Computed values

InB3O6 (Ibam)
functional: r²SCAN
density: 4.37 g/cm³
energy above competing phases: 91 meV/atom
cohesive energy: 6.13 eV/atom